Calculated properties

HfTi4NbN6 (P3m1) was studied in DFT (PBEsol), where its cell parameter a equals 3.029 Å and its lattice constant c equals 14.89 Å. A substitutional Mn impurity at the Ni site (Mn_{Ni}) in YRh2NiB (P2/m) (sublattice concentration 1/6) was studied in HSE06 hybrid DFT, where its electronic density of states near the Fermi level (within about 0.4 eV) equals 0.127 states/eV per atom, its DOS spin polarization near EF equals -46.53 %, its total magnetic moment per cell equals 3.058 Bohr magnetons and its maximum atom-resolved spin moment equals 3.173 Bohr magnetons. Within r²SCANh, ordered SrTe0.1S0.1Se0.8 (Cmmm) is found to have a calculated bandgap of 3.12 eV. FeCo5Ni12 (Cmmm) was studied in DFT (PBEsol), where its lowest zone-center optical phonon frequency (negative if imaginary) equals 121.4 cm^-1. Within PET-OMAD-S (machine-learned potential), CaAuAl (P-62m) is found to have a lowest zone-center optical phonon frequency (negative if imaginary) of 62.37 cm^-1. The (11-20) facet of BaSrPdGa (R3m) (8.9 Å thick film) was studied in N12-SX (remark: doubtful: it includes the strain energy of another functional's geometry), where its surface energy equals 0.60 J/m². A neutral Ga-site vacancy (V_{Ga}) (site 2 of 3) in Ga3Al3PAs5 (P1) (supercell size: 24 atoms) was studied in HSE06 hybrid DFT (remark: doubtful: the moment doesn't fit the electron count, so bands are partly filled on this k-mesh), where its calculated width of the largest electronic gap close to EF equals 1.040 eV, its calculated HOMO-LUMO gap equals 0.000 eV, its total magnetic moment per cell equals 1.25 Bohr magnetons and its maximum atom-resolved spin moment equals 0.284 Bohr magnetons. Within AM05, the (110) facet of CuInSn2 (P4/mmm) (4.5 Å thick film) is found to have an E_vac − EF of 4.25 eV. Y2IrNi (P2_1/m) was studied in r2SCAN meta-GGA, where its minimum interatomic distance equals 2.538 Å. A two-dimensional (2D) nanosheet of NiS2 (P2_1/c) (1-layer slab) was studied in HSE06 hybrid DFT, where its calculated lowest direct band-gap energy E_dir equals 2.738 eV. Within DFT (PBEsol), MgHf2In3 (P4/mmm) is found to have an average volume per atom of 21.2 Å³/atom. ScCuIn (P63/mmc) was studied in r2SCAN meta-GGA, where its formation energy equals -0.40 eV per atom. Neutral antisite Zn on the Cd sublattice (Zn_{Cd}) (site 1 of 2) in ordered Cd0.75Zn0.25S (Amm2) (32-atom cell, μi = μi(pure element)) was studied in HSE06 hybrid DFT, where its E_form equals -0.28 eV. A substitutional Si impurity at the Al site (Si_{Al}) in BaAl (R-3m) (sublattice concentration 1/14) was studied in HSE06 hybrid DFT, where its energy of substitution equals -0.41 eV. Within rMS-RPBEl, Ba3Ta4O12 (Im-3m) (remark: doubtful: it includes the strain energy of another functional's geometry) is found to have a formation energy of -2.75 eV per atom. Sr4Au2O (I4/mmm) was studied in revTPSS, where its electronic density of states near the Fermi level (within about 0.4 eV) equals 0.514 states/eV per atom. Within DFT (PBEsol), a substitutional P impurity at the C site (P_{C}) in Sc2ZrAlC (P4/mmm) (sublattice concentration 1/6) is found to have an energy of substitution of 0.33 eV. A two-dimensional (2D) nanosheet of GeSbTe3 (R-3) (1-layer slab) was studied in r²SCAN+D3(BJ), where its electron affinity χ equals 4.08 eV. The (100) facet of YAu2Al2 (I4/mmm) (4.1 Å thick film) was studied in MACE-MPA-0 (machine-learned potential), where its surface energy equals 1.16 J/m². Neutral antisite Ga on the Sb sublattice (Ga_{Sb}) in Ga2SbBi (P-4m2) (32-atom cell, μi = μi(pure element)) was studied in PET-OMat-S+D3(BJ) (machine-learned potential), where its E_form equals 0.73 eV. Within r2SCAN meta-GGA, neutral antisite N on the C sublattice (N_{C}) (next to 6 Hf) in ordered Hf1.5Ti0.5CN (P4/mmm) (32-atom cell, μi = μi(pure element)) is found to have an E_form of -1.61 eV. The (100) facet of V2Co2Au (P4/mbm) (13.6 Å thick film) was studied in HSE06 hybrid DFT (remark: doubtful: it includes the strain energy of another functional's geometry), where its surface energy equals 2.58 J/m². Within PBEsol+SOC, a substitutional Sc impurity at the Ta site (Sc_{Ta}) in ferroelectric LiTaO3 (sublattice concentration 1/14) is found to have a total magnetic moment per cell of 1.998 Bohr magnetons, a maximum atom-resolved spin moment of 0.431 Bohr magnetons and a maximum magnitude of the site-projected orbital moment of 0.003 Bohr magnetons. Within r2SCAN meta-GGA, MnCuFe8Pd4Ni2 (I4/mmm) (remark: doubtful: it includes the strain energy of another functional's geometry) is found to have a MnFe4Pd2Ni–CuFe4Pd2Ni mixing energy (P4/mmm endmembers as reference) of 35.68 meV atom⁻¹. A (010) film of ScBiS2 (about 7 Å thick ({11-20} on the underlying hexagonal axes), with Lu for the outermost Sc) was studied in DFT (PBEsol), where its average nearest-neighbour interatomic distance equals 2.575 Å, its vertical height h between the lowest and highest atoms equals 5.746 Å and its nearest-neighbor distance between a substituted site and the rest of the film equals 2.498 Å. Within DFT (PBEsol), the (110) facet of W5Mo (C2/m) (9.0 Å thick film) is found to have an E_vac − EF of 4.17 eV. A neutral Sc vacancy (next to 4 Cu, 3 Ru, 6 Sc and 1 Zn) in Sc4RuCu2Zn (R-3m) (32-atom cell) was studied in r2SCAN meta-GGA, where its electronic density of states near the Fermi level (within about 0.4 eV) equals 0.628 states/eV per atom. A substitutional Rh impurity at the Zn site (Rh_{Zn}) in sphalerite ZnTe (sublattice concentration 1/16) was studied in HSE03, where its calculated HOMO-LUMO gap equals 0.984 eV, its total magnetic moment per cell equals 3 Bohr magnetons and its maximum atom-resolved spin moment equals 1.551 Bohr magnetons. A substitutional Ta impurity at the Ti site (Ta_{Ti}) in TiNi4Cu3 (Fmmm) (sublattice concentration 1/4) was studied in r²SCAN+SOC, where its electronic density of states near the Fermi level (within about 0.4 eV) equals 0.600 states/eV per atom. The (110) surface of Pb4SnS5 (I4/m) (6.6 Å film) was studied in HISS, where its calculated lowest direct band-gap energy E_dir equals 1.619 eV. Within HISS+SOC, a sheet of SiSbSe3 is found to have a calculated width of the largest electronic gap close to EF of 1.809 eV and a calculated HOMO-LUMO gap of 1.809 eV. A substitutional Pt impurity at the Pd site (Pt_{Pd}) in VPd2Ag (P4/mmm) (sublattice concentration 1/16) was studied in HSE06 hybrid DFT, where its electronic density of states near the Fermi level (within about 0.4 eV) equals 0.621 states/eV per atom.